Computed values

- La2Ni3 (space group Cmce), r2SCAN structure, axes a < c < b: PBEsol G/A (ballistic) across (111) 0.451 ×10¹⁵ S/m²